Simulation summary

CoSi<sub>2</sub> (cobalt disilicide) (Fm-3m, No. 225), interstitial Ir (Ir<sub>i</sub>) diffusion by RPBE on r2SCAN geometries (remark: not checked against measurements) → migration barrier (in all three dimensions) 2.73 eV, solution energy at the highest saddle (against bulk Ir) 2.08 eV
zincblende SiGe (F-43m, No. 216), interstitial vanadium diffusion, an ordered alloy, path: the lowest for long-range travel, charge 0 by PBEsol (remark: a change of spin could lower the barrier; not checked against measurements) → migration barrier 1.54 eV, migration volume (positive if pressure raises the barrier) 13.0 Å³, slope of the migration barrier with tensile biaxial strain in the (001) plane (minimum over orientations) -87 meV/%, slope of the migration barrier with tensile biaxial strain in the (001) plane (maximum over orientations) -75 meV/%, slope of the migration barrier with tensile strain under uniaxial stress along [110] (minimum over orientations) -55 meV/%, slope of the migration barrier with tensile strain under uniaxial stress along [110] (maximum over orientations) -25 meV/%